When GaTa2 (space group No. 139) is calculated with GGA-PBEsol, the electron-phonon resistivity at 300 K is 35.5 μΩ·cm.
We ran r2SCAN meta-GGA on CoSn (space group No. 194) and found that its formation energy per atom is 0.17 eV/atom. In the lab, CoSn (P6/mmm) shows a formation enthalpy of -0.156 eV/atom (298 K).
When Ag2Ca3Zn (space group No. 10) is calculated with GGA-PBEsol, the mean density of states in a window of roughly ±0.4 eV centred on E_F is 0.697 states/eV per atom.
When Ag2Co3Cu3 (space group No. 156) is calculated with PET-OMat-S (machine-learned potential), the Voigt–Reuss–Hill shear modulus is 42.45 GPa, the isotropic Young's modulus in the Voigt–Reuss–Hill (VRH) scheme is 115.5 GPa, the single-crystal elastic constant C11 is 224.4 GPa, the single-crystal elastic constant C12 is 128.7 GPa, the single-crystal elastic constant C13 is 81.53 GPa and the single-crystal elastic constant C33 is 211.7 GPa.
When AlAs4B3 (space group No. 160) (at 20 GPa) is calculated with GFN1-xTB (tight binding), the V/N is 13.2 Å³ per atom.
When Pb3Sn2Se2Te3 (space group Imm2) is calculated with GGA-PBEsol, the formation energy per atom is -0.39 eV/atom.
We ran r2SCAN meta-GGA on Be3Cd3Se2Te4 (space group No. 156) and found that its formation energy per atom is -0.45 eV/atom.
When BeS3Zn2 (space group No. 156) (at 1 GPa) is calculated with PBEsol+U+D3(BJ)-ATM, the static relative permittivity is 8.1.
We ran PET-OMat-S+D3(BJ) (machine-learned potential) on MoS6W2 (space group No. 8) (under biaxial strain of +1.2% in the (001) plane) and found that its V/N is 17.9 Å³ per atom.
We ran r2SCAN meta-GGA on CrV (space group No. 221) (at the lattice parameters of VMo) and found that its mean density of states in a window of roughly ±0.2 eV centred on E_F is 1.292 states/eV per atom, its average Fermi velocity is 3.643 10⁵ m/s and its maximum atom-resolved spin moment is 0.000 μ_B.
When Nb2WTiC4 (space group Cm) is calculated with HSE06 hybrid DFT, the formation energy per atom is -0.19 eV/atom.
When SrAg5 (space group P6/mmm) (-3% biaxial strain in the (11-20) plane) is calculated with LAK, the mean density of states in a window of roughly ±0.2 eV centred on E_F is 0.406 states/eV per atom.